Computed values

Task: estimate the PBEsol result for intermetallic Ru2CuAl [#99].
Answer: E_f -0.16 eV atom⁻¹